O1-nickel dioxide, +3% shear, axes [112̄0] and [0001] by LDA+U (remark: doubtful: it relaxed to a cell whose proportions differ from the given one's by over 8%; without LO-TO splitting) -> maximum zone-center phonon frequency (no LO-TO splitting) 695 cm⁻¹
Hf₂N₂Se (Immm, No. 71) by r²SCAN (remark: without LO-TO splitting) -> maximum zone-center phonon frequency (no LO-TO splitting) 677 cm⁻¹